surface-bound HCOO on the (10-11) facet of ruthenium (slab cell with a surface area of 0.93 nm²) was studied in optB88-vdW//rev-vdW-DF2, where its Ē_f per adsorbate (θ = 7.6 nm⁻², zero of energy: H2O(g), CH4(g), H2(g)) equals 0.49 eV, its Ē_f per adsorbate (θ = 8.6 nm⁻², zero of energy: H2O(g), CH4(g), H2(g)) equals 0.83 eV and its Ē_f per adsorbate (θ = 10.8 nm⁻², zero of energy: H2O(g), CH4(g), H2(g)) equals 1.41 eV.
Mo(111) with an adlayer of H atoms (slab cell with a surface area of 1.2 nm²) was studied in RPBE//rev-vdW-DF2, where its average formation energy per adsorbate at a coverage of 17.5 nm⁻², relative to gas-phase H2 equals -0.32 eV.
a layer of adsorbed NH2 on Si/Ti-terminated C54-phase TiSi2(131) (lattice parameters a < b < c) (slab cell with a surface area of 1.11 nm²) was studied in RPBE//rev-vdW-DF2 (remark: not checked against measurements; lies above a mixture of thinner and denser layers in rev-vdW-DF2), where its mean formation energy per adsorbate at 12.7 per nm², against NH3(g) and H2(g) equals 0.22 eV.
Within r²SCAN+rVV10//rev-vdW-DF2, an adlayer of Cp on Si-terminated hexagonal MoSi2(10-11) (1.78 nm² cell) (remark: not checked against measurements) is found to have a mean formation energy per adsorbate at 0.6 per nm², against CH4(g) and H2(g) of 5.97 eV and a mean formation energy per adsorbate at 1.7 per nm², against CH4(g) and H2(g) of 6.14 eV.
Within RPBE//rev-vdW-DF2, adsorbed layer of C atoms on Si-terminated NiSi2(111) (slab cell with a surface area of 1.15 nm²) (remark: not checked against measurements; the surface itself rearranges; lies above a mixture of thinner and denser layers in rev-vdW-DF2) is found to have a mean formation energy per adsorbate at 3.5 per nm², against CH4(g) and H2(g) of 3.21 eV.
surface-bound Al(CH3) on the (211) facet of iridium (slab cell with a surface area of 1.09 nm²) was studied in rev-vdW-DF2 (remark: not checked against measurements), where its average formation energy per adsorbate with respect to solid Al, CH4 gas and H2 gas, 9.1 adsorbates/nm² equals -1.64 eV and its average formation energy per adsorbate with respect to solid Al, CH4 gas and H2 gas, 11.0 adsorbates/nm² equals -1.32 eV.
Within optB88-vdW//rev-vdW-DF2, an adlayer of SiF on Ni/Si-terminated NiSi(111) (1.16 nm² cell) (remark: not checked against measurements; lies above a mixture of thinner and denser layers in rev-vdW-DF2) is found to have a Ē_f per adsorbate (θ = 5.2 nm⁻², zero of energy: HF(g), SiH4(g), H2(g)) of -1.54 eV.
Within r²SCAN+rVV10//rev-vdW-DF2, layer of O adatoms on the (110) surface of CoSi2 with mixed Co-Si termination (slab cell with a surface area of 1.21 nm²) (remark: not checked against measurements; the surface itself rearranges; may be too high, as it was run without spin) is found to have an average formation energy per adsorbate at a coverage of 9.9 nm⁻², relative to gas-phase O2 of -3.83 eV.
Within RPBE//rev-vdW-DF2, SiCl-covered Si-terminated PtSi(011) (cell axes b < a < c) (slab cell with a surface area of 1.58 nm²) (remark: not checked against measurements; lies above a mixture of thinner and denser layers in rev-vdW-DF2) is found to have a Ē_f per adsorbate (θ = 5.1 nm⁻², zero of energy: SiH4(g), HCl(g), H2(g)) of -0.71 eV.
an adlayer of OH on Rh(211) (1.07 nm² cell) was studied in optB88-vdW//rev-vdW-DF2 (remark: the surface itself rearranges; at best metastable in rev-vdW-DF2), where its mean formation energy per adsorbate at 17.8 per nm², against H2O(g) and H2(g) equals 0.12 eV.
an adlayer of NH on Co(0001) (0.85 nm² cell) was studied in rev-vdW-DF2 (remark: not checked against measurements), where its mean formation energy per adsorbate at 15.3 per nm², against NH3(g) and H2(g) equals 0.26 eV, its mean formation energy per adsorbate at 16.5 per nm², against NH3(g) and H2(g) equals 0.41 eV and its mean formation energy per adsorbate at 18.8 per nm², against NH3(g) and H2(g) equals 0.66 eV.
Within optB88-vdW//rev-vdW-DF2, an adlayer of atomic F on Al/Co-terminated CoAl(110) (0.91 nm² cell) (remark: not checked against measurements; the surface itself rearranges; the program warned about an electronic state) is found to have an average formation energy per adsorbate at a coverage of 11.0 nm⁻², relative to gas-phase F2 of -3.74 eV and an average formation energy per adsorbate at a coverage of 13.2 nm⁻², relative to gas-phase F2 of -3.72 eV.
Within rev-vdW-DF2, adsorbed SiH on the Ni-terminated (100) surface of δ-Ni2Si (axis setting b < a < c) (slab cell with a surface area of 1.05 nm²) (remark: not checked against measurements; the surface itself rearranges) is found to have a mean formation energy per adsorbate at 13.4 per nm², against SiH4(g) and H2(g) of -0.62 eV and a mean formation energy per adsorbate at 15.3 per nm², against SiH4(g) and H2(g) of -0.40 eV.